| crystal | symmetry | method | shear modulus μ [GPa] | E-modulus [GPa] |
|---|---|---|---|---|
| double perovskite Ba2YBiO6 | Fm-3m, No. 225 | r2SCAN | 76 | 190 |
| Rh3Ir5 | P4/mmm | r2SCAN | 208 | 519 |
| tetragonal ZrGeO4 (zirconium germanate) | I41/a, No. 88 | r2SCAN | 98 | 256 |
| orthorhombic CaCd2 | Imma, No. 74 | r2SCAN | 16 | 44 |
| orthorhombic FeCo2Ge3 | Cmmm, No. 65 | r2SCAN | 71 | 181 |
| orthorhombic Re3Ge7 | Cmcm, No. 63 | r2SCAN | 109 | 267 |
| BiAsO4 | P21/c | r2SCAN | 42 | 108 |
| Hf2ZnN | P63/mmc | PBEsol | 92 | 229 |
| cubic Y3ScO | Pm-3m, No. 221 | r2SCAN | 38 | 95 |
| orthorhombic Ca2ScO3 | Immm, No. 71 | r2SCAN | 96 | 234 |
| monoclinic LaY2Au3 | P21/m, No. 11 | r2SCAN | 20 | 55 |
| rhombohedral Zn2InSbO6 | R3, No. 146 | r2SCAN | 74 | 195 |